Calculated properties

We ran r²SCAN+rVV10 on monoclinic (P21/c) Hf0.5Zr0.5O2 with Sn on 6.25% of the cation sites and uncompensated vacancies on 1.56% of the O sites (stress-free, one quasi-random Hf15Zr15Sn2O63 cell) and found that its effective coordination number of Sn is 5.5, its average bond length of Sn is 2.174 angstrom, its effective coordination number of Hf is 6.7, its average bond length of Hf is 2.127 angstrom, its effective coordination number of Zr is 6.6 and its average bond length of Zr is 2.136 angstrom.